{"formula": "ordered Mg0.5Zn0.5O", "sg": "P3m1", "case": "-1% biaxial strain in the (10-10) plane", "xc": "r2SCAN+D4", "hole mass (harmonic mean over directions) [m_e]": 1.309}
{"formula": "PdFe2Co", "sg": "P-6m2", "xc": "PBE", "density [g/cm³]": 9.066, "mean distance to the nearest neighbour [Å]": 2.532, "lattice constant a [Å]": 2.644, "lattice constant c [Å]": 8.380, "mean distance from the Pd site to its 12 nearest neighbours [Å]": 2.668}